Simulation summary

Compound; Space group; System; Functional; Remark; Result
CuPtNiGa; No. 216; -; MACE-MPA-0 (machine-learned potential); -; "elastic stiffness c11 159.6 GPa; elastic stiffness c12 180.6 GPa; elastic stiffness c44 70.07 GPa"
chalcopyrite BeSiN₂; -; +1.6% uniaxial strain along [001]; GW (G0W0 from PBE); -; computed E_g^dir 5.150 eV
Ti₅NbC₃N₃; No. 156; -; GGA-PBE; -; E_form -1.26 eV/atom
marcasite-type RuAs₂; -; -1.5% uniaxial strain along [010]; GGA-PBEsol; -; electron band mass 0.71 mₑ
B6AlSb7; Cm; -2.4% uniaxial strain along [100]; GGA-PBE; -; "a-axis lattice constant 16.36 Å; unit-cell edge length b 3.837 Å; c-axis lattice parameter 9.399 Å; density ρ 5.702 g/cm³; average nearest-neighbor distance 2.307 Å; minimum first-shell distance around Sb 2.283 Å"
Ga₅AlSbAs₅; No. 6; -; GFN1-xTB (tight binding); -; elastic Debye temperature θ_D 266.4 K
Au₃CuSn₂; No. 71; -; r²SCAN; -; cell volume per atom 19.3 Å^3/atom
Li₂CrSe₂; No. 115; -; DFT-LDA; -; cell volume per atom 19.4 Å^3/atom
Pt₃SeS₅; No. 156; +3% biaxial strain in the (0001) plane, other dimensions held; rev-vdW-DF2; doubtful: the gap is so narrow that the bands may be crossed or inverted; computed energy gap 0.04 eV
Eu₂CrMnAs₄; No. 44; -; PET-OMat-S (machine-learned potential); without LO-TO splitting; maximum zone-center phonon frequency (no LO-TO splitting) 271 cm-1
Ta₂MoSe₈; No. 65; -; GGA-PBE; -; cell volume per atom 29.9 Å^3/atom
GaAlAs2; P3m1; -; PBE+D3; without LO-TO splitting; maximum zone-center phonon frequency (no LO-TO splitting) 353 cm-1